r2SCAN+D3(BJ) run on HfSe₃ (space group Cmcm, no. 63), -0.5% biaxial strain parallel to (010) finished: volume = 24 Å³ per atom